First-principles data

Na₂V₃O₇ (P-3) was studied in r2SCAN+U, where its valence-band separation Ev1 − Ev2 within the VBM spin channel equals 0.00 eV and its magnitude of the VBM offset between spin channels equals 2.12 eV.

KSrCoBr5 (C2/c) was studied in r2SCAN+U+rVV10, where its valence-band separation Ev1 − Ev2 within the VBM spin channel equals 0.00 eV.

Within r2SCAN+U, NiAl2O4 (P4122) is found to have a valence-band separation Ev1 − Ev2 within the VBM spin channel of 0.00 eV.

ZnCo₂SbO₆ (P1) was studied in r2SCAN+U, where its valence-band separation Ev1 − Ev2 within the VBM spin channel equals 0.29 eV.

Within r2SCAN+rVV10, TlAgReCl₆ (P-31c) is found to have a valence-band separation Ev1 − Ev2 within the VBM spin channel of 0.00 eV.

Within r2SCAN+U, FeTe3O7Br (P21/c) is found to have a valence-band separation Ev1 − Ev2 within the VBM spin channel of 0.09 eV.

Na2ScCrF8 (Cmmm) was studied in r2SCAN+U, where its valence-band separation Ev1 − Ev2 within the VBM spin channel equals 0.01 eV and its magnitude of the VBM offset between spin channels equals 2.01 eV.

Tl₂AgUSe₄ (P2/m) was studied in r2SCAN+rVV10, where its valence-band separation Ev1 − Ev2 within the VBM spin channel equals 0.28 eV.

Within r2SCAN+U, Ag₂NiScF₇ (Imm2) is found to have a valence-band separation Ev1 − Ev2 within the VBM spin channel of 0.00 eV.

CuWO4 (P-1) was studied in DFT-r2SCAN, where its valence-band separation Ev1 − Ev2 within the VBM spin channel equals 0.00 eV.

Tl₃SrNi₂F₉ (P-3m1) was studied in r2SCAN+U, where its valence-band separation Ev1 − Ev2 within the VBM spin channel equals 0.16 eV.

Y₂TiVO₆ (P2₁/c) was studied in r2SCAN+U, where its valence-band separation Ev1 − Ev2 within the VBM spin channel equals 0.01 eV.